Simulation summary

the reaction MoH2(EtCp)2* → MoH2(EtCp)* + (EtCp)* on Mo(110) precovered with 9.1 H per nm² (periodic surface cell of 1.75 square nanometres) was studied in harmonic transition-state theory on rev-vdW-DF2 (remark: this method missed its lab check on clean surfaces' barriers; only an estimate, as no saddle converged; may be too fast, as any rise to the separated fragments isn't counted), where its log10 γ (reaction probability per gas-phase collision with the surface, no blocking by the layer, 300 °C) equals 0.0.
Within harmonic transition-state theory on r2SCAN+rVV10//rev-vdW-DF2, the reaction N2H4* → 2 NH2* on Ru(0001) precovered with 2.0 tmm per nm² (1.02 nm² cell, tmm: trimethylenemethane) (remark: the same calculation in rev-vdW-DF2 missed its lab check on clean surfaces' barriers; any barrier to entering the layer is left out) is found to have a log10 γ (reaction probability per gas-phase collision with the surface, no blocking by the layer, 300 °C) of 0.0.
the reaction Rh(CH2CHCHCH2)(Cp)* → Rh(cyclo[CCHCHCHCH])(CH2CHCHCH2)* + H* on Rh(111) precovered with 12.7 H per nm² (periodic surface cell of 1.57 square nanometres) was studied in harmonic transition-state theory on optB88-vdW//rev-vdW-DF2 (remark: the same calculation in rev-vdW-DF2 missed its lab check on clean surfaces' barriers; the barrier may be too high, as the path starts above the reactants' lowest state; may be too fast, as any rise to the separated fragments isn't counted), where its log10 γ (reaction probability per gas-phase collision with the surface, no blocking by the layer, 300 °C) equals 0.0.
Within harmonic transition-state theory on RPBE//rev-vdW-DF2, the elementary step Cu(hfac)(cod)* → Cu(cyclo[CH2CH2CHCHCH2CHCHCH])(hfac)* + H* on θ-CuAl2(001) (Al termination) precovered with 3.8 C2H5/nm² (1.83 nm² cell, cod: 1,5-cyclooctadiene, hfac: hexafluoroacetylacetonate) (remark: the surface itself rearranges; the layer rearranges into a higher form than its reference, and a lower one may exist; may be too fast, as any rise to the separated fragments isn't counted) is found to have a log10 γ (reaction probability per gas-phase collision with the surface, no blocking by the layer, 300 °C) of -29.5.